DFT results

Crystal & Symmetry & System & Theory & Atomic volume [Å³/atom] \\
\hline
La4CuIn3 & Pmm2 & uniaxially strained by -0.5% along [010] & DFT (r2SCAN) & 31.0 \\
MoPt4 & I4/m & -1% isotropic strain within the (001) plane & PET-OMat-S (machine-learned potential) & 15.3 \\